{"compound": "Cmcm ScSi(010) on P-43m Cu3NbS4(110)", "method": "r2SCAN+rVV10 with HSE06 band edges", "remark": "this method failed a lab check: a barrier's change between two metals on one substrate", "barrier height ΦBn [eV]": 0.943, "barrier height ΦBp [eV]": 1.64}
{"compound": "tetragonal Ni3P(101)/rhombohedral MgTiO3(0001)", "method": "r2SCAN+rVV10 with HSE06 band edges", "remark": "this method failed a lab check: a barrier's change between two metals on one substrate", "barrier height ΦBn [eV]": 1.60, "barrier height ΦBp [eV]": 3.67}
{"compound": "trigonal Sb2Te(0001)/monoclinic AlGa3N4(010) [wurtzite (11-20)]", "method": "r2SCAN+rVV10 with HSE06 band edges", "remark": "this method failed a lab check: a barrier's change between two metals on one substrate", "barrier height ΦBn [eV]": 1.85, "barrier height ΦBp [eV]": 1.88}
{"compound": "fcc Pd(111)/orthorhombic Al2TiO5(010)", "method": "r2SCAN+rVV10 with HSE06 band edges", "remark": "this method failed a lab check: a barrier's change between two metals on one substrate", "barrier height ΦBn [eV]": 1.14, "barrier height ΦBp [eV]": 3.58}
{"compound": "tetragonal TaP(001)/monoclinic ZrO2(11-1)", "method": "r2SCAN+rVV10 with HSE06 band edges", "remark": "this method failed a lab check: a barrier's change between two metals on one substrate", "barrier height ΦBn [eV]": 1.02, "barrier height ΦBp [eV]": 4.18}
{"compound": "1L MoS2/Hf(0001)", "method": "r2SCAN+rVV10 with HSE06 band edges", "remark": "the sheet didn't stay whole; this method failed a lab check: a barrier's change between two contacts, against spectra", "barrier height ΦBn [eV]": 0.876, "barrier height ΦBp [eV]": 1.20}
{"compound": "R-3m PtCoO2(01-12) on Amm2 BaTiO3(010)", "method": "r2SCAN+rVV10 with HSE06 band edges", "remark": "this method failed a lab check: a barrier's change between two metals on one substrate", "barrier height ΦBn [eV]": 0.442, "barrier height ΦBp [eV]": 3.07}
{"compound": "Zn on AlGaAs2(001)", "method": "r2SCAN with HSE06 band edges", "remark": "this method failed a lab check: a barrier's change between two contacts on one III–V crystal; this method failed a lab check: a barrier's change between two nitrides or other such compounds on Si or Ge", "barrier height ΦBn [eV]": 1.13, "barrier height ΦBp [eV]": 0.613}
{"compound": "NiSi2 on Si(110), with segregated Al", "method": "r2SCAN with HSE06 band edges", "remark": "this method failed a lab check: a barrier's change on adding atoms", "barrier height ΦBn [eV]": 0.451, "barrier height ΦBp [eV]": 0.668}
{"compound": "I4/mmm Y2BiO2(001) on Fd-3m Si(100)", "method": "r2SCAN+rVV10 with HSE06 band edges", "remark": "this method failed a lab check: a barrier's change between two metals on one substrate", "barrier height ΦBn [eV]": 0.818, "barrier height ΦBp [eV]": 0.298}
{"compound": "MAX-phase Ti2AlN(0001)/InSe(0001) [P-6m2]", "method": "r2SCAN+rVV10 with HSE06 band edges", "remark": "this method failed a lab check: a barrier's change between two metals on one substrate", "barrier height ΦBn [eV]": 0.588, "barrier height ΦBp [eV]": 0.513}
{"compound": "hexagonal Mg(0001)/monoclinic La2Si2O7(011)", "method": "r2SCAN+rVV10 with HSE06 band edges", "remark": "this method failed a lab check: a barrier's change between two metals on one substrate", "barrier height ΦBn [eV]": 3.21, "barrier height ΦBp [eV]": 3.73}
{"compound": "P63/mmc Mg(10-10) on I4/mmm Ba4As2O(001)", "method": "r2SCAN+rVV10 with HSE06 band edges", "remark": "this method failed a lab check: a barrier's change between two metals on one substrate", "barrier height ΦBn [eV]": -0.00173, "barrier height ΦBp [eV]": 1.13}
{"compound": "bcc Ta(110)/rhombohedral LiNbO3(11-20)", "method": "r2SCAN+rVV10 with HSE06 band edges", "remark": "this method failed a lab check: a barrier's change between two metals on one substrate", "barrier height ΦBn [eV]": 0.859, "barrier height ΦBp [eV]": 4.18}
{"compound": "Cmcm CaAg(001) on P63/m Si3N4(10-10)", "method": "r2SCAN+rVV10 with HSE06 band edges", "remark": "this method failed a lab check: a barrier's change between two metals on one substrate", "barrier height ΦBn [eV]": 3.67, "barrier height ΦBp [eV]": 2.12}
{"compound": "CsCl-type TmTl(110)/orthorhombic Sr2Si(100)", "method": "r2SCAN+rVV10 with HSE06 band edges", "remark": "this method failed a lab check: a barrier's change between two metals on one substrate; 4f levels left out", "barrier height ΦBn [eV]": 0.209, "barrier height ΦBp [eV]": 0.583}
{"compound": "interface between Au(111) and brookite-structured TiO2(110)", "method": "r2SCAN+rVV10 with HSE06 band edges", "barrier height ΦBn [eV]": 0.590, "lab value": "Au on TiO2 (amorphous): Schottky barrier for electrons 0.75 eV (303 K, ideality factor 15.6, ALD film, nanostructured Au contacts, I-V)"}
{"compound": "fcc Pd(100)/cubic PbTiO3(100)", "method": "r2SCAN+rVV10 with HSE06 band edges", "remark": "this method failed a lab check: a barrier's change between two metals on one substrate", "barrier height ΦBn [eV]": 0.753, "barrier height ΦBp [eV]": 1.95}
{"compound": "cubic LaZn(110)/orthorhombic Zn2SnO4(001) [spinel (100)]", "method": "r2SCAN+rVV10 with HSE06 band edges", "remark": "this method failed a lab check: a barrier's change between two metals on one substrate", "barrier height ΦBn [eV]": -0.501, "barrier height ΦBp [eV]": 3.32}
{"compound": "fcc Co(110)/tetragonal CaMoO4(112)", "method": "r2SCAN+rVV10 with HSE06 band edges", "remark": "this method failed a lab check: a barrier's change between two metals on one substrate", "barrier height ΦBn [eV]": 0.531, "barrier height ΦBp [eV]": 4.29}
{"compound": "monoclinic Ta2Se3(10-1)/rhombohedral AgInO2(01-12)", "method": "r2SCAN+rVV10 with HSE06 band edges", "remark": "this method failed a lab check: a barrier's change between two metals on one substrate", "barrier height ΦBn [eV]": 0.128, "barrier height ΦBp [eV]": 1.49}
{"compound": "hexagonal Sr(10-10)/trigonal CaMg2Bi2(0001), coincidence cell 2", "method": "r2SCAN+rVV10 with HSE06 band edges", "remark": "this method failed a lab check: a barrier's change between two metals on one substrate", "barrier height ΦBn [eV]": 0.00666}
{"compound": "K(110) on ZrO2(101) (tetragonal zirconia structure)", "method": "r2SCAN+rVV10 with HSE06 band edges", "barrier height ΦBn [eV]": 0.358}
{"compound": "interface between Mo(110) and MgO(110)", "method": "r2SCAN+rVV10 with HSE06 band edges", "barrier height ΦBn [eV]": 2.60}